{"compound": "Ce-doped tetragonal ZrO2 (P42/nmc) with 12.5% of the cation sites substituted", "system": "in-plane lattice fixed to the polar phase's (111) plane at +2% biaxial strain, most stable orientation of this phase, one Zr28Ce4O64 special quasirandom structure", "method": "r2SCAN+rVV10", "remark": "not checked against measurements; the tetragonal cell is distorted, and is tetragonal only on average", "mean optical dielectric constant": 5.29}
{"compound": "monoclinic (P21/c) ZrO2 with N on 1.56% of the anion sites and F on 1.56% of the anion sites", "system": "σ = 0, Zr32O62NF supercell", "method": "GGA-PBEsol", "remark": "not checked against measurements", "mean optical dielectric constant": 5.32}
{"compound": "t-phase Hf0.5Zr0.5O2 (P42/nmc) with 6.25% La (cation-site basis) and 1.56% compensating O vacancies (O-site basis)", "system": "in-plane lattice fixed to the polar phase's (111) plane at +2% biaxial strain, most stable orientation of this phase, one Hf15Zr15La2O63 special quasirandom structure", "method": "r2SCAN+rVV10", "remark": "not checked against measurements; the tetragonal cell is distorted, and is tetragonal only on average", "mean optical dielectric constant": 4.82}
{"compound": "m-HfO2 (space group P21/c) with substitutional Gd at 6.25% and Ti at 3.12% of cation sites plus charge-compensating vacancies at 1.56% of O sites", "system": "no applied stress, one SQS realization with cell contents Hf29Gd2TiO63", "method": "GGA-PBEsol", "remark": "not checked against measurements", "mean optical dielectric constant": 4.94}
{"compound": "vacancy-compensated Be-doped Pca2₁ ZrO2, Be on 3.12% of cation sites and vacancies on 1.56% of O sites", "system": "no applied stress, one SQS realization with cell contents Zr31BeO63", "method": "GGA-PBEsol", "remark": "not checked against measurements", "mean optical dielectric constant": 5.41}
{"compound": "polar orthorhombic (Pca21) Hf0.5Zr0.5O2 with Ga on 6.25% of the cation sites and compensating vacancies on 1.56% of the O sites", "system": "stress-free, one quasi-random Hf15Zr15Ga2O63 cell", "method": "r2SCAN+rVV10", "remark": "not checked against measurements", "mean optical dielectric constant": 4.83}
{"compound": "m-HfO2 (space group P21/c) with substitutional Y at 3.12% and Gd at 3.12% of cation sites plus charge-compensating vacancies at 1.56% of O sites", "system": "no applied stress, one SQS realization with cell contents Hf30YGdO63", "method": "LDA", "remark": "not checked against measurements", "mean optical dielectric constant": 4.92}
{"compound": "tetragonal (P42/nmc) ZrO2 with Ba on 6.25% of the cation sites and compensating vacancies on 3.12% of the O sites", "system": "stress-free, one quasi-random Zr30Ba2O62 cell", "method": "r²SCAN", "remark": "not checked against measurements; the tetragonal cell is distorted, and is tetragonal only on average", "mean optical dielectric constant": 4.97}
{"compound": "tetragonal (P42/nmc) HfO2 with Gd on 3.12% of the cation sites and Nb on 3.12% of the cation sites", "system": "stress-free, one quasi-random Hf30GdNbO64 cell", "method": "r²SCAN", "remark": "not checked against measurements", "mean optical dielectric constant": 4.76}
{"compound": "vacancy-compensated La-doped Hf0.5Zr0.5O2 (monoclinic, P21/c) with 12.5% La on cation sites and 3.12% vacancies on O sites", "system": "no applied stress, one SQS realization with cell contents Hf14Zr14La4O62", "method": "r²SCAN", "remark": "not checked against measurements", "mean optical dielectric constant": 4.62}
{"compound": "P21/c Hf0.5Zr0.5O2 with 12.5% of the cations replaced by La and 6.25% by W", "system": "no applied stress, one SQS realization with cell contents Hf13Zr13La4W2O64", "method": "LDA", "remark": "not checked against measurements; the monoclinic phase is strongly distorted", "mean optical dielectric constant": 5.22}
{"compound": "tetragonal (P42/nmc) ZrO2 with In on 6.25% of the cation sites and Ta on 6.25% of the cation sites", "system": "stress-free, one quasi-random Zr28In2Ta2O64 cell", "method": "r²SCAN", "remark": "not checked against measurements", "mean optical dielectric constant": 5.06}
{"compound": "monoclinic HfO2 of space group P21/c with a cation-site Si fraction of 6.25%, dopants filling adjacent cation planes in sequence normal to the polar phase's b axis", "system": "σ = 0, Hf30Si2O64 supercell", "method": "GGA-PBEsol", "remark": "not checked against measurements", "mean optical dielectric constant": 4.86}
{"compound": "polar o-Hf0.5Zr0.5O2 co-doped on the cation sublattice with Lu (12.5%) and Nb (12.5%)", "system": "no applied stress, one SQS realization with cell contents Hf12Zr12Lu4Nb4O64", "method": "GGA-PBEsol", "remark": "not checked against measurements", "mean optical dielectric constant": 5.48}
{"compound": "m-Hf0.5Zr0.5O2 (space group P21/c) with substitutional Al at 12.5% and Ge at 6.25% of cation sites plus charge-compensating vacancies at 3.12% of O sites", "system": "no applied stress, one SQS realization with cell contents Hf13Zr13Al4Ge2O62", "method": "r²SCAN", "remark": "not checked against measurements", "mean optical dielectric constant": 4.43}
{"compound": "t-phase Hf0.5Zr0.5O2 (P42/nmc) with 12.5% Sc (cation-site basis) and 3.12% compensating O vacancies (O-site basis)", "system": "in-plane lattice fixed to the polar phase's (001) plane at 0% biaxial strain, most stable orientation of this phase, one Hf14Zr14Sc4O62 special quasirandom structure", "method": "LDA", "remark": "not checked against measurements", "mean optical dielectric constant": 5.30}
{"compound": "baddeleyite-type (P21/c) HfO2 with 6.25% W substitution and 3.12% charge-compensating vacancies, both as a share of cation sites", "system": "no applied stress, one SQS realization with cell contents Hf29W2O64", "method": "r²SCAN", "remark": "not checked against measurements", "mean optical dielectric constant": 4.66}
{"compound": "tetragonal P42/nmc HfO2 co-doped with Sc on 3.12% of cation sites and F on 1.56% of anion sites", "system": "no applied stress, one SQS realization with cell contents Hf31ScO63F", "method": "r2SCAN+rVV10", "remark": "not checked against measurements", "mean optical dielectric constant": 4.73}
{"compound": "vacancy-compensated Y-doped HfO2 (monoclinic, P21/c) with 6.25% Y on cation sites and 1.56% vacancies on O sites", "system": "no applied stress, one SQS realization with cell contents Hf30Y2O63", "method": "r²SCAN", "remark": "not checked against measurements", "mean optical dielectric constant": 4.49}
{"compound": "polar o-Hf0.5Zr0.5O2 co-doped on the cation sublattice with In (12.5%) and Nb (12.5%)", "system": "no applied stress, one SQS realization with cell contents Hf12Zr12In4Nb4O64", "method": "LDA", "remark": "not checked against measurements", "mean optical dielectric constant": 5.54}
{"compound": "tetragonal ZrO2 (P42/nmc)", "system": "in-plane cell vectors of the polar phase's (101) plane scaled by -2% biaxial strain, own orientation of lowest energy", "method": "r2SCAN+rVV10", "remark": "not checked against measurements", "mean optical dielectric constant": 5.10}
{"compound": "monoclinic (P21/c) Hf0.5Zr0.5O2 with Y on 3.12% of the cation sites and H on 1.56% of the anion sites", "system": "stress-free, one quasi-random Zr16Hf15YO63H cell", "method": "r2SCAN+rVV10", "remark": "not checked against measurements", "mean optical dielectric constant": 4.72}
{"compound": "Nb,N-codoped monoclinic ZrO2 (P21/c) with Nb on 6.25% of cation sites and N on 3.12% of anion sites", "system": "no applied stress, one SQS realization with cell contents Zr30Nb2O62N2", "method": "GGA-PBEsol", "remark": "not checked against measurements", "mean optical dielectric constant": 5.54}
{"compound": "m-HfO2 (space group P21/c) with substitutional La at 6.25% and Al at 6.25% of cation sites plus charge-compensating vacancies at 3.12% of O sites", "system": "no applied stress, one SQS realization with cell contents Hf28La2Al2O62", "method": "LDA", "remark": "not checked against measurements", "mean optical dielectric constant": 4.87}
{"compound": "polar orthorhombic (Pca21) HfO2 with Ni on 3.12% of the cation sites and compensating vacancies on 1.56% of the O sites", "system": "stress-free, one quasi-random Hf31NiO63 cell", "method": "HSE", "remark": "not checked against measurements", "mean optical dielectric constant": 4.38}
{"compound": "monoclinic (P21/c) HfO2 with Al on 6.25% of the cation sites and compensating vacancies on 1.56% of the O sites, with the dopants filling adjacent cation planes in turn, normal to the polar phase's c axis", "system": "stress-free, Hf30Al2O63 cell", "method": "GGA-PBEsol", "remark": "not checked against measurements", "mean optical dielectric constant": 4.84}
{"compound": "tetragonal polymorph of Hf0.5Zr0.5O2 (P42/nmc) with 12.5% of its cation sites taken by Al and 12.5% by Ta", "system": "no applied stress, one SQS realization with cell contents Hf12Zr12Al4Ta4O64", "method": "r2SCAN+rVV10", "remark": "not checked against measurements; the tetragonal cell is distorted, and is tetragonal only on average", "mean optical dielectric constant": 4.76}
{"compound": "tetragonal polymorph of ZrO2 (P42/nmc) with 3.12% of its cation sites taken by Sr and 3.12% by Mo", "system": "no applied stress, one SQS realization with cell contents Zr30SrMoO64", "method": "HSE", "remark": "not checked against measurements", "mean optical dielectric constant": 4.71}
{"compound": "Ge-doped tetragonal Hf0.5Zr0.5O2 (P42/nmc) with 6.25% of the cation sites substituted", "system": "in-plane lattice fixed to the polar phase's (001) plane at -3% biaxial strain, most stable orientation of this phase, one Hf15Zr15Ge2O64 special quasirandom structure", "method": "LDA", "remark": "not checked against measurements; the tetragonal cell is distorted, and is tetragonal only on average", "mean optical dielectric constant": 5.26}
{"compound": "tetragonal (P42/nmc) Hf0.5Zr0.5O2 with Al on 12.5% of the cation sites and compensating vacancies on 3.12% of the O sites", "system": "clamped to the polar phase's (001) plane at -2% biaxial strain, in its own lowest orientation, one quasi-random Hf14Zr14Al4O62 cell", "method": "GGA-PBEsol", "remark": "not checked against measurements; the tetragonal cell is distorted, and is tetragonal only on average", "mean optical dielectric constant": 5.11}
{"compound": "t-phase ZrO2 (P42/nmc) with 3.12% Mg (cation-site basis) and 1.56% compensating O vacancies (O-site basis)", "system": "in-plane lattice fixed to the polar phase's (001) plane at -2% biaxial strain, most stable orientation of this phase, one Zr31MgO63 special quasirandom structure", "method": "GGA-PBEsol", "remark": "not checked against measurements", "mean optical dielectric constant": 5.52}
{"compound": "polar orthorhombic (Pca21) ZrO2 with Gd on 6.25% of the cation sites, Ge on 3.12% of the cation sites and compensating vacancies on 1.56% of the O sites", "system": "stress-free, one quasi-random Zr29Gd2GeO63 cell", "method": "HSE", "remark": "not checked against measurements", "mean optical dielectric constant": 4.59}